Simulation summary

Formula & Space group & Method & Result & measured \\
\hline
ZrMnRu2 & P4/mmm & r2SCAN meta-GGA & m(Zr) -0.06 μB; m(Mn) 3.73 μB; m(Ru) -0.05 μB & - \\
RbCr$_4$O$_8$ & I4/m & r²SCAN+U & m(Cr) 2.01 μB & - \\
MnGaGe & I4/mmm & r2SCAN meta-GGA & m(Mn) 3.24 μB; m(Ga) -0.06 μB; m(Ge) -0.09 μB & MnGaGe (Cu2Sb type, P4/nmm): ordered moment = 1.66 μB (for Mn, M(I) site) \\
FrNpF$_6$ & P-1 & r²SCAN+U & m(Np) 1.78 μB & - \\
CaGdNi$_2$Al$_4$ & Amm2 & r2SCAN meta-GGA & m(Gd) 7.13 μB & - \\
MnFe$_2$Zn & P4/mmm & r2SCAN meta-GGA & m(Mn) 3.58 μB; m(Fe) 2.81 μB; m(Zn) -0.09 μB & - \\
Ta4Cr2C3P3 & C2/c & r2SCAN meta-GGA & m(Cr) 2.21 μB & - \\
Y$_3$Np$_2$O$_{10}$ & C2/m & r2SCAN meta-GGA & m(Np) 1.49 μB & - \\
BaUP$_2$S$_8$ & P4$_2$/mbc & r²SCAN+rVV10 & m(U) 1.92 μB & - \\
RbK2GdV2O8 & P-3m1 & r2SCAN meta-GGA & m(Gd) 6.85 μB & - \\
Mn$_2$TiSb & Fm-3m & r2SCAN meta-GGA & m(Mn) 3.43 μB; m(Ti) -1.37 μB & - \\
(NH4)2Ni(SO4)2·6H2O & P21/c & r²SCAN+U+rVV10 & m(Ni) 1.73 μB & - \\
K$_3$NaU$_3$S$_8$ & R-3m & r²SCAN+rVV10 & m(U) 1.91 μB & - \\
CoIrSi & Pnma & r2SCAN meta-GGA & m(Co) 1.45 μB; m(Ir) 0.10 μB; m(Si) -0.04 μB & - \\
Ag$_2$PuCl$_6$ & Pnnm & r²SCAN+U & m(Ag) -0.03 μB; m(Pu) 3.97 μB & - \\
Hf4CuGe & I422 & r2SCAN meta-GGA & m(Hf) 0.06 μB; m(Cu) 0.04 μB & - \\
CuV3O8 & Cm & r2SCAN meta-GGA & m(Cu) 0.32 μB & - \\
C$_4$H$_{16}$Cl$_2$CuN$_4$O$_8$ & P-1 & r²SCAN+rVV10 & m(Cu) 0.63 μB & - \\
Ba2Pd2Ga & R-3m & r²SCAN+rVV10 & m(Ba) 0.05 μB & - \\
CsCrGe$_2$Br$_8$ & P-3 & r²SCAN+U+rVV10 & m(Cr) 2.89 μB & - \\
Li$_2$CuMgF$_6$ & P1 & r2SCAN meta-GGA & m(Cu) 0.79 μB & - \\
Sc$_6$CoAl$_3$ & P2$_1$/m & r2SCAN meta-GGA & m(Co) 1.52 μB & - \\
NiPt$_6$Cu & C2/m & r2SCAN meta-GGA & m(Ni) 1.04 μB & - \\
Rb$_3$Pa$_2$PuTe$_6$ & C2/m & r²SCAN+rVV10 & m(Pa) 1.43 μB; m(Pu) 5.36 μB & - \\
HfTiMnRu & F-43m & r2SCAN meta-GGA & m(Hf) -0.18 μB; m(Ti) -0.61 μB; m(Mn) 1.67 μB; m(Ru) 0.18 μB & - \\
Zr3Fe8Ga & P3m1 & r2SCAN meta-GGA & m(Ga) -0.10 μB & - \\
K3SrAc2O6 & C2/m & r2SCAN meta-GGA & m(Ac) 0.03 μB & - \\
SrScPuO$_6$ & P-31c & r2SCAN meta-GGA & m(Pu) 1.15 μB; m(O) -0.06 μB & - \\
EuCd$_2$P$_2$ & P-3m1 & r2SCAN meta-GGA & m(Eu) 6.83 μB & - \\
C$_6$H$_{18}$Cl$_2$N$_{18}$NiO$_4$ & P3 & r²SCAN+rVV10 & m(Ni) 1.61 μB & - \\
KFeCrF$_6$ & C2/c & r²SCAN+U & m(Fe) 3.50 μB; m(Cr) 2.41 μB & - \\
Ti$_4$Co$_2$Pt$_3$ & P-3m1 & r2SCAN meta-GGA & m(Co) 1.74 μB & - \\